Computed values

| compound | space group | system | functional | result |
|---|---|---|---|---|
| Rb2SiF6 | Fm-3m | Cl substituting for F, 1 in 24 | PBEsol | calculated widest band gap in the vicinity of the Fermi level 6.120 eV; calculated energy separation between the highest filled and lowest empty states 6.120 eV |
| hafnium niobium oxide (HfNbO₄) | P2₁/c | (001) slab, film thickness 8.0 Å | LDA | calculated E_gap 0.00 eV |
| Au3In | - | (100) film, about 7 Å thick | PBEsol | electronic density of states near the Fermi level (within about 0.2 eV) 0.433 states/eV per atom |
| sodium bismuth sulfide (NaBiS₂) | R3̄m | (112̄0) slab, film thickness 6.0 Å | LDA | ionization potential (IP) 4.63 eV |
| hafnium zirconium oxide (HfZr₃O₈) | P4̄2m | neutral zirconium vacancy (site 2 of 2), 24-atom supercell | LDA | total spin moment m_s of the cell 4 μ_B; maximum atom-resolved spin moment 0.662 μ_B |
| hexagonal PrH₃O₃(0001) | - | film thickness 7.5 Å | PBE | slab thickness between the outermost nuclei 7.123 angstrom; smallest interatomic separation 0.972 angstrom |
| AgPtNi₂Cd₃Sn₃ | Pm | - | r2SCAN | electronic density of states near the Fermi level (within about 0.4 eV) 0.291 states/eV per atom; ΔE_mix vs. Pm Pt₂Ni₂Cd₃Sn₃ and Pm Ag₂Ni₂Cd₃Sn₃ 4.626 meV/atom |
| intermetallic VMoNi₄ | C2/m | - | PET-OMat-S (machine-learned potential) | isotropic shear modulus μ (Hill approximation) 93.65 GPa; E_VRH 244.9 GPa; Poisson's ratio (Voigt–Reuss–Hill average) 0.307; polycrystalline P-wave velocity 6.147 km s⁻¹; isotropic aggregate V_S 3.241 km s⁻¹; Debye temperature (elastic) 473.2 K |